Calculated properties

| formula | symmetry | system | method | remark | conduction-band effective mass [m_e] |
|---|---|---|---|---|---|
| Al4PAsSb2 | Amm2 | - | r²SCAN+rVV10 | - | 0.21 |
| Ag2TeI6 | P-31m, no. 162 | - | rVV10 | doubtful | 0.32 |
| Pb4GeSe5 | I4, no. 79 | - | SOGGA | - | 0.38 |
| TiMg2SiN4 | Pmn21, no. 31 | - | revTPSS | - | 1.40 |
| Au2Y2Sr2SeS5 | Pm, no. 6 | - | r²SCAN | doubtful | 0.55 |
| SnIn3Sr3Ge2H3 | R3, no. 146 | - | AM05 | - | 0.21 |
| HgCsBrI2 | P21/m, no. 11 | - | DFT-LDA | - | 0.40 |
| MnLiNaIBr3 | P1, no. 1 | - | r²SCAN | doubtful | 4.28 |
| ZnPbSeTe | P3m1, no. 156 | free-standing 2D crystal, 2 ML | rVV10 | - | 0.07 |
| Cd4Mg3ZnS2Te6 | Cm | - | r²SCAN | - | 0.16 |
| CuAsO2 | P-1, no. 2 | free-standing 2D crystal, 1 ML | r²SCAN+D3(BJ) | - | 1.37 |
| Bi2Te3 | Pnma, no. 62 | free-standing 2D crystal, 2 ML | DFT-LDA | doubtful | 0.12 |
| PbHgMg4Se4Te2 | Cm, no. 8 | - | GGA-PBEsol | doubtful | 0.21 |
| KNaHg2Br6 | R-3 | - | HSE12+SOC | - | 0.50 |
| Al2Ge2O7 | Fd-3m, no. 227 | - | TM | - | 0.27 |
| AlPSiS | P3m1, no. 156 | - | DFT-LDA | - | 0.47 |
| Zn6Te5Se | I222, no. 23 | - | r²SCAN | - | 0.09 |
| TiP2O6F2 | P-3m1, no. 164 | free-standing 2D crystal, 2 ML | mTASK | - | 1.14 |
| AgCd2AlSe4 | I-42m | - | SCAN+rVV10 | - | 0.12 |
| Sn2PdRuTa2 | I-42d, no. 122 | - | GGA-PBEsol | - | 0.80 |
| MnC2O6 | R-3 | sheet, 1 layer | rVV10 | - | 1.23 |
| MgSb2F8 | C2/m, no. 12 | free-standing 2D crystal, 1 ML | PBEsol+D3(BJ) | doubtful | 1.84 |
| ScFrSe2 | P63/mmc, no. 194 | - | HSE | - | 0.50 |
| Bi2SSe2 | R3m, no. 160 | free-standing 2D crystal, 1 ML | rVV10 | - | 0.11 |
| SbBO3 | P-1, no. 2 | free-standing 2D crystal, 4 ML | r²SCAN+D3(BJ) | - | 1.36 |
| Cs2GeCl5Br | I4mm, no. 107 | - | r²SCAN+SOC | - | 0.69 |
| Ge2Bi2Se5 | Cm, no. 8 | - | r²SCAN+rVV10 | - | 0.17 |
| AuRbCsCl | R3m, no. 160 | - | r²SCAN | - | 0.46 |
| Ag6AsPS6 | R3, no. 146 | - | r²SCAN | - | 0.47 |
| Mo2S3Te | C2/m | sheet, 1 layer | HSE12s | - | 0.53 |
| Zn5SSe3Te | R3m, no. 160 | - | GAM | - | 0.12 |
| RaLi2SiS4 | I-42m, no. 121 | - | N12 | - | 0.48 |